crystal; symmetry; functional; real permittivity ε′ at 633 nm; imaginary part of the dielectric constant at a wavelength of 633 nm
Pt1 Se2 Te1 Y4; P2/m; r2SCAN+rVV10; 3.3; 5.3
La2 Rh5 Sb2; P4/mmm; DFT (r2SCAN); -3.3; 18
Ba1 Pd1 Sb2 Zn1; P4/nmm; r2SCAN+rVV10; 3.9; 11
Al1 Mn2 Si1; Pmmm; DFT (r2SCAN); 4.3; 21